DFT results

Crystal  Method  Remark  Reaction energy E_rxn, non-interacting separate adsorbates [eV]
splitting of CH3C(O)2CC(CH2)O* into co-products CH3C(O)O* and CH2C(C)O* on the (211) face of rhodium  RPBE//rev-vdW-DF2  not checked against measurements  -2.22
surface reaction CH3F_ads → CH3_ads + F_ads on single-crystal Mo(321)  optB88-vdW//rev-vdW-DF2  not checked against measurements  -2.88